Formula & Case & Functional & Remark & Mean E_ads per H vs. ½ H2(g), negative = exothermic [eV] \\
\hline
layer of atomic H on the Cu(100) surface & 15.4 H atoms/nm² & RPBE on rescaled rev-vdW-DF2 geometries & the same calculation in rev-vdW-DF2 missed its lab check on pure metals & 0.12 \\